Computed values

PBE gives a lanthanum-on-magnesium substitution in monoclinic MgO2Zn (Cm, #8) (-2% biaxial strain in the (10-10) plane (cubic {211}), 11.1% La substitution) an a of 5.965 Å, a b-axis lattice constant of 3.205 Å, a c-axis lattice parameter of 5.640 Å, a ⟨d_NN⟩ (dopant site, 4-fold coordination) of 2.261 Å and a change in average atomic volume of 3.255 %.